Computed values

Formula  Space group  Case  Method  Result
orthorhombic Al$_3$TlInSb$_5$  Imm2  -  r2SCANh  computed band gap 1.0 eV
tetragonal HfZnCu$_2$S$_4$  I-42m  +1.6% biaxial strain in the (001) plane, other dimensions held  HSE06  computed band gap 2.4 eV
orthorhombic ZrSc$_2$N$_3$  Immm  -1.5% uniaxial strain along [010], other dimensions held  r2SCAN  lowest optical phonon at the zone centre (negative if imaginary) 215.9 cm⁻¹
orthorhombic In$_6$Pt$_2$CeLa  Amm2  -  PBEsol  volume 24 Å³ per atom
rhombohedral CdSrAsI  R-3m  -  HSE06+D3(BJ)  computed band gap 1.6 eV
orthorhombic Ni$_5$Mo  Cmmm  -  EAM (force field)  volume 11 Å³ per atom
tetragonal Al$_2$ZnRhSr  I4mm  -  SCAN  computed band gap 0.0 eV
rhombohedral ZnSr  R-3m  -  PBEsol  resistivity from phonons at 300 K (in the basal plane) 33.80 μΩ cm; resistivity from phonons at 300 K (along c) 34.66 μΩ cm; electron-phonon coupling constant λ 0.389; electrons' mean free path at 300 K 6.895 nm